When Ti3W5O16 (P1) is calculated with r2SCAN, the mean interatomic distance between tungsten and its 7 nearest neighbouring atoms is 2.064 Å. When a neutral vacant Nb site in tetragonal perovskite SrNbO3 (I4/mcm) (30-atom supercell, referenced to the pure elements) is calculated with r2SCAN+rVV10, the defect formation enthalpy ΔHf is 2.6 eV. When ErH3O3 (P63/m) is calculated with optPBE-vdW (remark: not the ground state), the net magnetic moment μ is 0.4 μB per atom. When the (010) surface of Ga3Al2P4Sb (Cm) (3.9 Å slab) is calculated with LDA, the calculated smallest valence-to-conduction band gap at the same k-point is 1.937 eV. We ran r2SCAN on the (001) surface of CeSb (Fm-3m) (9.4 Å film) and found that its N(E) within ~0.2 eV of EF is 0.688 states/eV per atom, its spin polarisation of the electronic states near the Fermi level is 93.19 % and its largest atomic spin magnetic moment is 1.007 μ_B. When B substituting for Ga in wurtzite GaP (P63mc) (1 in 18) is calculated with r2SCAN, the lattice constant a is 3.807 Å, the lattice parameter c is 6.277 Å, the avg. dopant–NN distance (4 neighbors) is 2.068 Å and the lattice volume change on a per-atom basis is -2.753 %. When a nanosheet of WMoSe2Te2 (Cm) (1 layer thick) is calculated with MACE-MPA-0+D3(BJ) (machine-learned potential), the cleaving energy is 0.5 J m-2. We ran r2SCAN on I on the S site (site 3 of 8) in ordered Cd0.625Hg0.375S (P3m1) (1 of 24 replaced) and found that its lattice constant a is 4.206 Å, its lattice parameter c is 27.49 Å, its avg. dopant–NN distance (4 neighbors) is 3.070 Å and its lattice volume change on a per-atom basis is 2.315 %.